Simulation summary

When corundum-type Mg₄Ta₂O₉ (P = 3 GPa) is calculated with HSE06+BSE, the binding energy of the lowest zero-momentum exciton is 1.037 eV, the photon energy of the first optically allowed exciton resonance is 5.138 eV and the BSE refractive index at 589 nm is 1.999.

We ran LAK on Al2In4N3As3 (Amm2) and found that its calculated band gap is 0.00 eV.

When USn3 (P4/mmm) is calculated with MACE-MPA-0 (machine-learned potential), the highest Gamma-point phonon wavenumber of the calculated cell is 136.9 cm⁻¹.

We ran HISS on trigonal Ba₂Li₆In (No. 164) (uniaxial strain ε = +1.5% along [0001]) (remark: doubtful: the k-mesh, or the interpolation on it, may be too coarse) and found that its density of states within about 0.2 eV of the Fermi energy is 0.420 states/eV per atom, its E_strained − E_unstrained is 0.122 meV/atom and its uniaxial stress σ (positive in tension) is 0.235 GPa.

When orthorhombic Cu₃W₁₃ (No. 38) is calculated with PET-MAD-S 1.6 (machine-learned potential), the average volume per atom is 15.3 Å³ per atom.

We ran DFT-PBEsol on tetragonal ordered In₀.₂Al₀.₈P₀.₄As₀.₆ (No. 119) and found that its incompressibility is 74 GPa.

When scheelite-type calcium tungstate (+3% biaxial strain in (100), no Poisson relaxation) is calculated with PET-OMat-S (machine-learned potential), the E_strained − E_unstrained is 11.30 meV/atom and the average in-plane stress (σxx + σyy)/2 (tensile > 0) is 4.167 GPa.

When tetragonal SrSb₄O₆Br₂ (No. 139) (+1.5% isotropic strain within the (001) plane) is calculated with HISS+SOC, the calculated minimum vertical band gap is 1.821 eV.